1. SrEuZn2O2S2 (P3m1): r2SCAN O 2p electron count per atom (filled states) 5.2, oxygen 2p band centre (filled states only, Fermi level at zero) -4.90 eV, S 3p electron count per atom (filled states) 5.1, sulfur 3p band centre (filled states only, Fermi level at zero) -5.44 eV